Calculated properties

1. Si(111) with one F on each top Si atom, etch step ClF3(g) → ClF (near the surface, with no covalent bond to it) + 2 F (together on the site's own Si), with the surface's Si-Si (the named bond) parted (the first reaction of ClF3 near the Si-Si back bond of (*Si)3SiF), surface area of 1.15 nm² per cell: transition-state theory on r²SCAN+rVV10 (remark: this method missed its lab check on barriers; a structure isn't fully relaxed; another bond may react more easily) log10 of the reaction rate per free site (s⁻¹) from the gas at 1 Torr and 25 °C 2.8, log10 of the reaction rate per free site (s⁻¹) from the gas at 1 Torr and 250 °C 2.5, log10 of the reaction rate per free site (s⁻¹) from the gas at 1 Torr and 600 °C 2.5, log10 of the first-order rate constant in s⁻¹ for reaction of the adsorbed reactant at 25 °C 9.9, log10 of the first-order rate constant in s⁻¹ for reaction of the adsorbed reactant at 250 °C 11.3, log10 of the first-order rate constant in s⁻¹ for reaction of the adsorbed reactant at 600 °C 12.1
2. hydroxylated monoclinic-phase HfO2 (-111), OH site density 2.3 per nm² terminal plus 2.3 per nm² bridging, reaction O-MoO2Cl* + H2O → O-MoO2(OH)* + HCl (co-reactant's ligand exchange; following O-H* + MoO2Cl2 → O-MoO2Cl* + HCl; the grafted Mo is bonded to two O of the surface), A = 1.31 nm² per surface cell: transition-state theory on HSE06-D3(BJ)//r²SCAN+rVV10 (remark: r2SCAN+rVV10 missed its lab check on barriers; a higher saddle may lie on the way; the barrier may be largely the molecule's release from another site) log10 of the reaction rate per free site in s⁻¹ from the gas at 1 Torr and 400 °C -0.4, log₁₀ of the first-order rate constant for reaction from the adsorbed state, in s⁻¹, at 100 °C -9.1, log₁₀ of the first-order rate constant for reaction from the adsorbed state, in s⁻¹, at 200 °C -4.3, log₁₀ of the first-order rate constant for reaction from the adsorbed state, in s⁻¹, at 300 °C -1.2, log₁₀ of the first-order rate constant for reaction from the adsorbed state, in s⁻¹, at 400 °C 0.9
3. α-cristobalite SiO2(101) with 4.9 single silanols per nm², etch step (*O)3SiF + H2S(g) → (*O)2SiF(SH) + *OH (H2S breaking the Si-O back bond), 1.63 nm² cell: transition-state theory on HSE06-D3(BJ)//r²SCAN+rVV10 (remark: r2SCAN+rVV10 missed its lab check on barriers) log10 of the reaction rate per free site in s⁻¹ from the gas phase at 1 Torr and 25 °C -22.8, log10 of the reaction rate per free site in s⁻¹ from the gas phase at 1 Torr and 250 °C -12.2, log10 of the reaction rate per free site in s⁻¹ from the gas phase at 1 Torr and 600 °C -6.4, base-10 logarithm of the first-order rate constant in s⁻¹ for reaction of the adsorbed reactant at 25 °C -20.5, base-10 logarithm of the first-order rate constant in s⁻¹ for reaction of the adsorbed reactant at 250 °C -6.7, base-10 logarithm of the first-order rate constant in s⁻¹ for reaction of the adsorbed reactant at 600 °C 0.6
4. HfF4(100) with one added HfF4 unit, ligand transfer F* + HCl → Cl* + HF, which hands Cl to the added Hf atom (originally bonded to 6 F), 1.52 nm² cell: transition-state theory on RPBE//r²SCAN+rVV10 (remark: r2SCAN+rVV10 missed its lab check on barriers; the products lie above the transition state) log10 of the reaction rate per free site (s⁻¹) from the gas at 1 Torr and 150 °C -1.8, log10 of the reaction rate per free site (s⁻¹) from the gas at 1 Torr and 250 °C -1.1, log10 of the reaction rate per free site (s⁻¹) from the gas at 1 Torr and 350 °C -0.6